DFT results

Föppl-structure Li2O2, Vac_{Li}^0 by r2SCAN → ΔM_tot per vacancy 1 Bohr magnetons
Ni3RuSi4 (R3) by r2SCAN → total magnetic moment per atom 0.00 μ_B/atom
Zn16Si16Sb31N (C2), (20-1) facet by r2SCAN (remark: may be polar) → E_surf 0.69 J m⁻²
EuAu2Hg (Cmcm), (310) facet by r2SCAN → E_surf 0.61 J m⁻²
CaV2O6 (C2/m) by r2SCAN → crystal density 3.10 g/cm³, energy relative to competing phases -12 meV per atom, E_coh 5.98 eV per atom
BaPtGe3 (I4mm), (111) facet by r2SCAN → E_surf 0.84 J m⁻²
Y3Zr2N4 (P-3m1), no spin by r2SCAN → crystal density 6.12 g/cm³, E_coh 6.48 eV per atom, N(E_F) 0.475 per eV per atom
YNiBiO (P4/nmm) by r2SCAN → formation enthalpy -1.67 eV per atom
InSiTe3 (P-31m) by HSE06+D3 → average volume per atom 29.1 Å³ per atom
In2TeSe2 (I41md) by r2SCAN → formation enthalpy -0.62 eV per atom
CdVO3Cl (Pnma) by r2SCAN+rVV10 → total magnetic moment per atom 0.00 μ_B/atom
ordered CsSe0.5S0.5 (Imm2), (110) facet by the study of adsorption in HSE06+D4 (starting from r2SCAN+rVV10's structures) → E_ads of CO (HSE06+D4) -1.26 eV
tetragonal AgInSe2 by the study of doping limits (r2SCAN+rVV10, against HSE06's band edges) → E_CBM − E_pin for n-type doping -0.12 eV, Fermi-level limit for hole doping, measured upward from the top of the valence band -0.02 eV
NiIrGe2 (P21/m) by r2SCAN → bulk modulus 168 GPa
RaSn3O4 (P-62c), (21-30) facet by r2SCAN → E_surf 0.42 J m⁻²
Rh7Ga (Fm-3m), face: (1 0 0) by a learned potential, on slabs that it relaxed and DFT didn't → area-weighted surface energy of the Wulff shape (MLIP-relaxed slabs, no DFT relaxation) 2.67 J m⁻², percentage area of the dominant form in the equilibrium habit, from slabs optimised with a machine-learned interatomic potential and not DFT 55 %, flatness of the Wulff polyhedron based on surface slabs relaxed only with a machine-learned force field 1, equilibrium morphology elongation (slabs optimised with an ML potential, not with DFT) 1, sphericity of the equilibrium crystal shape from slabs relaxed with a machine-learning potential rather than DFT 0.95, A({100})/A_total in the Wulff construction (slabs relaxed by MLIP only, not DFT) 11.6 %
SrLaO2(O2) (Cm) by r2SCAN+rVV10 → crystal density 4.94 g/cm³, energy relative to competing phases 103 meV per atom, E_coh 5.51 eV per atom
CrUO4 (Pbcn), (010) surface by r2SCAN → E_surf 1.71 J m⁻²
NiRhBi2 (P-3m1) by r2SCAN → formation enthalpy -0.08 eV per atom
1T-NbTe2 by r2SCAN+rVV10 → calculated band gap E_g 0.00 eV [measured: NbTe2 (C2/m): band gap 0 eV (a metal, no gap)]
Nb2Ru3Sn2 (R3m) by r2SCAN → crystal density 9.84 g/cm³, energy relative to competing phases -89 meV per atom, E_coh 5.85 eV per atom
Li2FeAlO4 (C2221), Vac_{O}^0, μ_O at the O-rich limit by r2SCAN+U → ΔE_f 5.50 eV
Ba3Al2O6 (I4/mmm) by HSE06 → calculated minimum direct band gap 3.05 eV
HfTe3 (P21/m), (001) surface by r2SCAN+D4 → work function φ 5.00 eV
BaNb2O6 (Pbam), (010) surface by r2SCAN → E_surf 0.76 J m⁻²
Dy2O3 (P-3m1) by r2SCAN → inverse effective permittivity 1/ε(∞) − 1/ε(0) for cooling by polar phonon emission 0.1864
MnNiAl2 (I4/mmm), neutral Mn vacancy, Mn-rich by r2SCAN → ΔE_f -0.17 eV
Y4Ag3Ga (R-3m) by RPBE → DFT (RPBE) adsorption energy for H* -0.70 eV
Ti3Ge2 (P4/mbm), (111) facet by r2SCAN → work function φ 4.25 eV
Sn2Sb2Te4S (P-3m1) by r2SCAN → crystal density 5.98 g/cm³, energy relative to competing phases 31 meV per atom, E_coh 2.84 eV per atom
Sn3S (Pmm2), (010) facet by RPBE (remark: relaxed again to a volume 9% larger than its try's) → DFT (RPBE) adsorption energy for H* 0.34 eV, RPBE E_ad(OH) 0.12 eV, H adsorption energy minus OH adsorption energy (RPBE) 0.22 eV
NaSrFe4As4 (Cmmm), (010) facet by RPBE → DFT (RPBE) adsorption energy for H* 0.08 eV, RPBE E_ad(OH) -1.23 eV, H adsorption energy minus OH adsorption energy (RPBE) 1.31 eV